Computed values

[DD-r2SCAN] beta-silicon nitride in P63/m, hexagonal, Re substitutional on Si (ReSi), most stable geometry for each charge state (remark: not checked against measurements): E(+/0) - E_VBM = 2.75 eV, shift per unit pressure of the (+1/0) defect level measured from the valence band edge, ET − EV = 4 meV/GPa, pressure coefficient of the energy separation from the (+1/0) level up to the CBM = 10 meV/GPa
[DFT-r2SCAN] diamond (carbon), Hg on a lattice site (HgC), most stable geometry for each charge state (remark: the spin is unsure): E(0/-) - E_VBM = 2.35 eV, shift per unit pressure of the (0/-1) defect level measured from the valence band edge, ET − EV = 3 meV/GPa, pressure coefficient of the energy separation from the (0/-1) level up to the CBM = 2 meV/GPa
[DFT-r2SCAN] w-aluminum nitride, B–vacancy defect pair (BAl–VN), most stable geometry for each charge state (remark: not checked against measurements): E(+/0) - E_VBM = 3.96 eV, shift per unit pressure of the (+1/0) defect level measured from the valence band edge, ET − EV = -2 meV/GPa, pressure coefficient of the energy separation from the (+1/0) level up to the CBM = 44 meV/GPa
[DD-r2SCAN] BN in F-43m, #216, B-site Cu, most stable geometry for each charge state (remark: not checked against measurements): E(-/2-) - E_VBM = 4.26 eV, shift per unit pressure of the (-1/-2) defect level measured from the valence band edge, ET − EV = 5 meV/GPa, pressure coefficient of the energy separation from the (-1/-2) level up to the CBM = -1 meV/GPa
[rev-vdW-DF2] N_ad on free-standing ML 2H-MoS2 (remark: the same atoms are lower as another defect; such values missed their lab check): E(+/0) - E_VBM = 0.33 eV, E_CBM - E(+/0) = 1.40 eV, absolute (+1/0) transition level (vacuum level = 0) = -5.83 eV, E(0/-) - E_VBM = 1.08 eV, E_CBM - E(0/-) = 0.65 eV, absolute (0/-1) transition level (vacuum level = 0) = -5.08 eV
[PBEsol on r2SCAN geometries] an extra Cu atom in amorphous SiOₓ with x = 1.75, mean over cells' lowest sites (remark: not checked against measurements; the glass is a bond-switching model): E(+/0) - E_VBM = 2.63 eV, E(0/-) - E_VBM = 2.69 eV
[DFT-r2SCAN] added Ga atom in a-SiBCN (8% H), mean over the most stable site of each cell (remark: not checked against measurements; the glass is a bond-switching model; the guest binds to a flaw of the glass in some cells): E(+/0) - E_VBM = 1.40 eV
[r2SCAN+rVV10] Fe-doped 2H-WSe2 monolayer (free-standing) with Fe replacing W and a neighbouring adsorbed H atom (remark: the same atoms are lower as another defect; such values missed their lab check): E(-/2-) - E_VBM = 2.29 eV, E_CBM - E(-/2-) = -0.59 eV, absolute (-1/-2) transition level (vacuum level = 0) = -3.05 eV
[DFT-HSE06] alpha-GeSe in Pnma, Al on Ge's site (remark: a charge may not be stable; not checked against measurements): E(+/0) - E_VBM = 0.58 eV, E_CBM - E(+/0) = 0.77 eV, E(0/-) - E_VBM = 0.72 eV, E_CBM - E(0/-) = 0.64 eV
[DD-RSH-CAM] bixbyite yttrium oxide, P substitutional on O (PO) (remark: the host's gap may be too wide; this method missed its lab check): E(+/-) - E_VBM = 4.53 eV, E_CBM - E(+/-) = 2.55 eV
[G₀W₀@r2SCAN + r2SCAN relaxation energies] HfZrO4 in Cmmm, As on Zr's site (remark: the host's gap may be too narrow; not converged with the cell's size; not checked against measurements): E(+/-) - E_VBM = 2.91 eV
[DFT-HSE06] hexagonal gallium nitride, Ga on the N site (GaN), total magnetization (μB): 0 for q = +4, 1 for q = +3 (remark: one charge is never the lowest (negative U)): E(4+/3+) - E_VBM = 1.01 eV, E_CBM - E(4+/3+) = 2.20 eV
[dielectric-dependent range-separated hybrid r2SCAN] N on Te's site beside a vacancy of Te across the layer in free-standing monolayer 2H-MoTe2 (remark: the defect holds the carrier little better than the perfect sheet does; such values missed their lab check): E(-/2-) - E_VBM = 2.16 eV, E_CBM - E(-/2-) = -0.26 eV, absolute (-1/-2) transition level (vacuum level = 0) = -3.24 eV
[DFT-HSE06] S at the Pd site of monolayer PdS2 in the pentagonal phase (free-standing) (remark: such values missed their lab check): E(+/0) - E_VBM = -0.08 eV, E_CBM - E(+/0) = 2.26 eV, absolute (+1/0) transition level (vacuum level = 0) = -6.28 eV, E(0/-) - E_VBM = 2.50 eV, E_CBM - E(0/-) = -0.31 eV, absolute (0/-1) transition level (vacuum level = 0) = -3.70 eV
[HSE06 + a hydrogenic model with r2SCAN's band mass] rutile SnO2 in P42/mnm, interstitial Mg (remark: a lower state may be missing; the host's gap may be too narrow; this method missed its lab check): E(2+/+) - E_VBM = 2.76 eV, E_CBM - E(2+/+) = 0.10 eV, E(+/0) - E_VBM = 2.84 eV, E_CBM - E(+/0) = 0.03 eV
[DFT-HSE06] beta-gallium oxide in C2/m, monoclinic, N substitutional on O (NO), O site type: 3 × Ga at mean 1.91 Å, spin polarization 1 μB at q = +4 and 0 μB at q = +3 (remark: it has rearranged away from the named sites; the same atoms are lower as another defect; one charge is never the lowest (negative U); the spin is unsure): E(4+/3+) - E_VBM = 1.09 eV, E_CBM - E(4+/3+) = 3.12 eV
[DD-RSH-CAM] cubic boron arsenide in F-43m, cubic, Ru substitutional on B (RuB) (remark: less sure for a partly filled d or f shell): E(+/0) - E_VBM = 0.94 eV, E_CBM - E(+/0) = 0.85 eV, E(0/-) - E_VBM = 1.47 eV, E_CBM - E(0/-) = 0.32 eV
[DD-r2SCAN] α-quartz SiO2 in P3221, Pd on Si's site, net spin 2 μB at charge 0 and 1 μB at charge -1, in a metastable form at charge 0 (remark: a lower state was found): E(0/-) - E_VBM = 4.00 eV, E_CBM - E(0/-) = 6.58 eV
[r2SCAN with HSE06 band edges] Si2ON2 in Cmc21, Mo on Si's site (remark: less sure for a partly filled d or f shell; the host's gap may be too narrow): E(-/2-) - E_VBM = 5.40 eV, E_CBM - E(-/2-) = 1.22 eV
[DFT-HSE06] ScAl7N8 in Cm, interstitial Ti, an ordered alloy (remark: a lower state may be missing; less sure for a partly filled d or f shell; the host's gap may be too narrow; this method missed its lab check): E(4+/3+) - E_VBM = 1.22 eV, E_CBM - E(4+/3+) = 4.16 eV, E(3+/2+) - E_VBM = 2.35 eV, E_CBM - E(3+/2+) = 3.03 eV, E(2+/+) - E_VBM = 3.81 eV, E_CBM - E(2+/+) = 1.57 eV
[r2SCAN with HSE06 band edges] zirconia in Pca21, orthorhombic, Pb substitutional on Zr (PbZr) (remark: spin-orbit coupling matters here, and is left out; the host's gap may be too narrow; the carriers probably lie mostly on the host's atoms): E(0/2-) - E_VBM = 2.95 eV, E_CBM - E(0/2-) = 2.55 eV
[rev-vdW-DF2] an adatom of Bi on free-standing monolayer 1T-PtS2 (remark: depends on the cell's size; such values missed their lab check): E(+/0) - E_VBM = 0.40 eV, E_CBM - E(+/0) = 1.36 eV, absolute (+1/0) transition level (vacuum level = 0) = -6.16 eV
[DFT-r2SCAN] a-In-Ga-Zn-O (In:Ga:Zn = 1:1:2) containing an O_i defect, site forming a peroxide in charge state 0, one O bonded to Ga (1.94 Å) and two Zn (1.98 and 2.24 Å), the other to two Zn (2.09 and 2.22 Å) (remark: a learned potential made the glass; not checked against measurements, and a related check on crystals missed; one site in one model): E(0/2-) - E_VBM = 0.42 eV
[DD-RSH-CAM] trigonal yttrium oxyfluoride, Gd substitutional on Y (GdY) (remark: a charge may not be stable; the carriers may be the host's own; the host's gap may be too wide; 4f levels left out): E(-/2-) - E_VBM = 7.63 eV, E_CBM - E(-/2-) = 0.90 eV